First-principles data

## bare TiN(100) slab, Mo(CO)6 adsorbed on a full inhibitor layer of CF3COOH (bound by CF3COOH → C2O2F3* + ½ H2; 5.6 per nm²), less one molecule per cell,, 1.78 nm² cell
optB88-vdW//r²SCAN+rVV10 results
remark: not checked against measurements
molecular adsorption energy (negative if bound): -0.88 eV

## (-111) facet of monoclinic HfO2 bearing 2.3 terminal and 2.3 bridging hydroxyl (OH) groups per square nanometer, tetrakis(dimethylamido)hafnium adsorbed on a full inhibitor layer of (dimethylamino)trimethylsilane (bound by SiMe3(NMe2) + H* → SiC3H9* + C2H7N; 3.1 per nm²), 1.31 nm² cell, gas at 10 Pa
transition-state theory on HSE06-D3(BJ)//r²SCAN+rVV10 results
remark: not checked against measurements; with estimated vibrations
log10(equilibrium coverage) of the molecularly adsorbed species at 250 °C, as a fraction of sites and with reactions neglected: -8.9

## amorphous SiO2 surface with an OH density of 4.1 nm⁻², HfCl4 adsorbed on a full inhibitor layer of (tert-butyl)(dimethylamino)dimethylsilane (bound by SiMe2(tBu)(NMe2) + H* → SiC6H15* + C2H7N; 2.1 per nm²), less one molecule per cell,, 1.45 nm² cell
transition-state theory on rev-vdW-DF2//r²SCAN+rVV10 results
remark: not checked against measurements; one patch of a glass that a learned potential made; the slab has a lower form; with estimated vibrations
Arrhenius activation energy E_a,des for desorption of the intact molecule, T = 250 °C: 0.84 eV
log10(k_des/s⁻¹) for molecular desorption at 150 °C: 8.0
log10(k_des/s⁻¹) for molecular desorption at 250 °C: 9.9
log10(k_des/s⁻¹) for molecular desorption at 350 °C: 11.2

## Ru(0001), with a quarter layer of O in hcp hollows (2×2), reaction HfCl4 → HfCl3* + Cl* at a full inhibitor layer of butanethiol (bound by BuSH → C4H9S* + ½ H2; 5.7 per nm²), 1.76 nm² cell
optB88-vdW//r²SCAN+rVV10 results
remark: not checked against measurements; the inhibitors move aside, over an unknown barrier; the top may be a constrained point on the way into the layer
TS energy relative to separated reactants: 2.27 eV
surface reaction barrier starting from the adsorbed state: 2.72 eV
transition-state energy difference between the inhibited and uninhibited surfaces (inhibited − uninhibited, each at its best site): 4.17 eV

## clean W(110), reaction C3H4F3S* → C3H3F3 + SH* at a full inhibitor layer of CF3C2H4SH (bound by CF3C2H4SH → C3H4SF3* + ½ H2; 6.1 per nm²), 1.48 nm² cell
RPBE//r²SCAN+rVV10 results
remark: r2SCAN+rVV10 missed its lab check on layers' densities and losses; a lower path may exist; from a constrained structure, not a true saddle; the products lie above the transition state; the saddle may be that of another motion
activation energy E_a: 1.60 eV

## clean Cu(111), reaction [C5H9O2]* + Ru(tmm)(CO)3 → [C5H9O2]Ru(tmm)(CO)2* + CO (Ru(tmm)(CO)3 = tricarbonyl(trimethylenemethane)ruthenium) at a full inhibitor layer of pivalic acid (bound by tBuCOOH → C5H9O2* + ½ H2; 3.4 per nm²), 1.48 nm² cell, gas at 10 Pa
transition-state theory on rev-vdW-DF2//r²SCAN+rVV10 results
remark: not checked against measurements; a higher saddle may lie on the way; an unconfirmed saddle; with estimated vibrations
log10 of the site-normalized net reaction rate in s⁻¹ at 150 °C, with competing channels neglected: -32.4
log10 of the site-normalized net reaction rate in s⁻¹ at 250 °C, with competing channels neglected: -26.4
log10 of the site-normalized net reaction rate in s⁻¹ at 350 °C, with competing channels neglected: -22.3